r2SCAN meta-GGA gives an ordered alloy with Al substituting for 1 of 16 Ge atoms in Ge (space group Fd-3m) (neutral Ge15Al supercell, space group F-43m, uniaxial tension along [111], all other stress components relaxed) a d(Ge–Ge) (most elongated Ge–Ge bond, tensile strain ε = 12.5%) of 2.726 Å, a d(Ge–Ge) (most elongated Ge–Ge bond, tensile strain ε = 15%) of 2.803 Å, a d(Ge–Ge) (most elongated Ge–Ge bond, tensile strain ε = 17.5%) of 2.889 Å, a d(Ge–Ge) (most elongated Ge–Ge bond, tensile strain ε = 18.6%) of 2.935 Å, a d(Ge–Ge) (most elongated Ge–Ge bond, tensile strain ε = 20%) of 2.994 Å and a d(Ge–Ge) (most elongated Ge–Ge bond, tensile strain ε = 22.5%) of 3.117 Å.